First-principles data

hexagonal B$_2$Re, Ti incorporated on the Re sublattice (Ti$_\text{Re}$), 1-in-8 replacement / DFT-PBE / density of states within about 0.4 eV of the Fermi level: 0.230 states/eV per atom
cubic LiPd$_2$Sn (Fm$\bar{3}$m), neutral Sn on the Li site (Sn$_\text{Li}$), 32-atom simulation cell / DFT (LDA) / density of states within about 0.4 eV of the Fermi level: 0.387 states/eV per atom
Mg3CuCl8 (P2/m) / PBE+D3(BJ) (remark: doubtful) / density of states within about 0.4 eV of the Fermi level: 0.259 states/eV per atom / spin polarisation near the Fermi level: -75.05 %
hexagonal TaTe$_4$W (P$\bar{6}$m2) / DFT-r2SCAN (remark: doubtful) / density of states within about 0.4 eV of the Fermi level: 0.394 states/eV per atom
hexagonal MoS$_2$Se$_2$Ta (P$\bar{6}$m2), As incorporated on the Se sublattice (As$_\text{Se}$), 1-in-8 replacement / rev-vdW-DF2 (remark: doubtful) / density of states within about 0.4 eV of the Fermi level: 0.531 states/eV per atom
cubic HfN$_4$Zr$_3$ (Pm$\bar{3}$m) / DFT-r2SCAN / density of states within about 0.4 eV of the Fermi level: 0.320 states/eV per atom / shear modulus (Hill average): 160.4 GPa / Young's modulus (Hill average): 401.9 GPa / energy of mixing from ZrN and HfN in the Fm-3m structure: 3.274 meV/atom / Poisson's ratio (Hill average): 0.253 / longitudinal speed of sound in a polycrystal: 7.402 km/s
MnP-type NiSi, Fe incorporated on the Ni sublattice (Fe$_\text{Ni}$), 25% Fe-doped / vdW-DF-C09 / density of states within about 0.4 eV of the Fermi level: 0.322 states/eV per atom / spin polarisation near the Fermi level: 4.88 % / net spin moment of the cell: 0.447 μB / largest spin moment on one atom: 0.497 μB
tetragonal CaO$_6$PbRuTi (I$\bar{4}$) / DFT-PBE / density of states within about 0.4 eV of the Fermi level: 0.299 states/eV per atom / spin polarisation near the Fermi level: -58.83 % / largest spin moment on one atom: 1.361 μB
monoclinic MoSi$_8$TaW$_2$ (P2/m), neutral Si vacancy (V$_\text{Si}$) (next to 1 Mo, 5 Si, 2 Ta and 2 W), 24-atom simulation cell / DFT-PBE / density of states within about 0.4 eV of the Fermi level: 0.374 states/eV per atom
AlB2-type TaB2 (P6/mmm), W substituting for Ta, 1 in 8 / DFT-PBEsol / density of states within about 0.4 eV of the Fermi level: 0.309 states/eV per atom
monoclinic PtS$_4$Te$_4$Zr$_3$ (Pm), Cl incorporated on the S sublattice (Cl$_\text{S}$) (site 1 of 4), 1-in-8 replacement / rVV10 / density of states within about 0.4 eV of the Fermi level: 0.273 states/eV per atom
trigonal AlInNSb (P3m1), neutral Sb on the Al site (Sb$_\text{Al}$), 36-atom simulation cell / DFT-PBEsol / density of states within about 0.4 eV of the Fermi level: 0.278 states/eV per atom
AgCu2Sn (Pmn21), Ge substituting for Sn, 1 in 8 / DFT-PBE / density of states within about 0.4 eV of the Fermi level: 0.259 states/eV per atom
orthorhombic IrO$_5$W (Amm2), neutral O vacancy (V$_\text{O}$) (next to 2 W), 28-atom simulation cell / r2SCAN+rVV10 / density of states within about 0.4 eV of the Fermi level: 0.314 states/eV per atom
Cu4SbAs (P4mm) / DFT-PBE / density of states within about 0.4 eV of the Fermi level: 0.291 states/eV per atom
AlCNb$_2$ MAX phase (P6$_3$/mmc), neutral C self-interstitial (C$_\text{i}$), 32-atom simulation cell / DFT-PBE / density of states within about 0.4 eV of the Fermi level: 0.383 states/eV per atom
3R-CaSi2 (R-3m), neutral Ca vacancy, 48-atom cell / DFT-PBEsol (remark: doubtful: the average over energy may be far from the value at the Fermi level itself, and can even change the other way) / density of states within about 0.4 eV of the Fermi level: 0.184 states/eV per atom
TiNb3Li4 (R-3m), Mn substituting for Li (site 1 of 2), under -1% of biaxial strain in the (111) plane, 1 in 16 / DFT (LDA) / density of states within about 0.4 eV of the Fermi level: 0.640 states/eV per atom
trigonal CMo$_3$N$_3$Nb (P3m1), O incorporated on the N sublattice (O$_\text{N}$) (site 2 of 3), 1-in-12 replacement / DFT-PBEsol / density of states within about 0.4 eV of the Fermi level: 0.383 states/eV per atom
Ag9In2Sn (P2/m), neutral In vacancy, 24-atom cell / DFT-PBEsol / density of states within about 0.4 eV of the Fermi level: 0.309 states/eV per atom
trigonal S$_3$SeTaW (P3m1), neutral Cu interstitial (Cu$_\text{i}$), 36-atom simulation cell / DFT (LDA) / density of states within about 0.4 eV of the Fermi level: 0.438 states/eV per atom
Hf2Ta3C5 (R-3m), N substituting for C (site 2 of 3), 20% N / DFT-PBEsol / density of states within about 0.4 eV of the Fermi level: 0.273 states/eV per atom
tetragonal SeSi$_2$Sr$_5$ (P4/mmm) / r2SCAN+rVV10 / density of states within about 0.4 eV of the Fermi level: 0.586 states/eV per atom
tetragonal CoSn$_2$ (I4/mcm) / DFT-PBE / density of states within about 0.4 eV of the Fermi level: 0.529 states/eV per atom
trigonal C$_3$Ge$_2$Pb (P3m1), neutral Cu interstitial (Cu$_\text{i}$), 24-atom simulation cell / DFT-PBEsol / density of states within about 0.4 eV of the Fermi level: 0.223 states/eV per atom
L10 HgPd / DFT (LDA) / density of states within about 0.4 eV of the Fermi level: 0.306 states/eV per atom
hexagonal CN$_2$Nb$_3$ (P$\bar{6}$m2), Ta incorporated on the Nb sublattice (Ta$_\text{Nb}$) (next to 6 N), 1-in-12 replacement / DFT (LDA) / density of states within about 0.4 eV of the Fermi level: 0.387 states/eV per atom
full-Heusler Fe$_2$MnSi / DFT-r2SCAN (remark: doubtful: the average over energy may be far from the value at the Fermi level itself, and can even change the other way) / density of states within about 0.4 eV of the Fermi level: 0.723 states/eV per atom
trigonal BC$_2$NbV$_2$ (P3m1) / DFT-r2SCAN / density of states within about 0.4 eV of the Fermi level: 0.472 states/eV per atom / energy of mixing from V2NbC3 and V2NbB3 in the P-3m1 structure: 21.50 meV/atom
orthorhombic B$_2$Ru, neutral B on the Ru site (B$_\text{Ru}$), 24-atom simulation cell / r2SCAN+rVV10 / density of states within about 0.4 eV of the Fermi level: 0.218 states/eV per atom
corundum-type O$_3$Ti$_2$ / r2SCAN+rVV10 (remark: doubtful) / density of states within about 0.4 eV of the Fermi level: 0.418 states/eV per atom
rhombohedral O$_8$Ru$_3$Ti (R$\bar{3}$), neutral H interstitial (H$_\text{i}$), 24-atom simulation cell / PBEsol+U / density of states within about 0.4 eV of the Fermi level: 0.610 states/eV per atom